When an S vacancy with added Cl near the interface of amorphous HfO2 on monolayer WS2 (1.5 Å into the monolayer WS2 from interface 1) is calculated with HISS (remark: one site in one model; not checked against measurements), the passivation reaction energy (negative if exothermic) exchanging atoms with Cl2 molecules (Fermi level at mid-gap of monolayer WS2) is -2.11 eV and the passivation reaction energy (negative if exothermic) from HCl, releasing 1/2 H2 (Fermi level at mid-gap of monolayer WS2) is -1.09 eV.

When a V_N–Cl pair near the SiO2/GaN heterointerface on the polar faces (1.3 Å into the GaN from its (0001) gallium-face interface with SiO2 (interface 1)) is calculated with r²SCAN (remark: one site in one model; the defect moves or rebonds away from this site; includes a wider rearrangement of the stack; a lower state of another sort isn't counted; its rebonding leaves an atom further out short of a bond; not checked against measurements), the passivation reaction energy (negative if exothermic) exchanging atoms with Cl2 molecules (Fermi level at mid-gap of GaN) is -1.11 eV and the passivation reaction energy (negative if exothermic) from HCl, releasing 1/2 H2 (Fermi level at mid-gap of GaN) is -0.14 eV.